a free-standing (101) film of 6 cation layers cut from tetragonal (P42/nmc) ZrO2, indexed on a 3.6 × 3.6 × 5.2 Å cell, with 2 H2O taken up on each face, doped with 1 Sr for Zr and 1 O vacancy per 45 Å² cell, dopants in the outermost cation layer by PBEsol on r2SCAN+rVV10 geometries (remark: the same calculation in r2SCAN+rVV10 missed its lab check; includes a rearrangement of a face with the dopants in the middle) => segregation energy from the film's middle (negative if favorable) -1.749 eV per Sr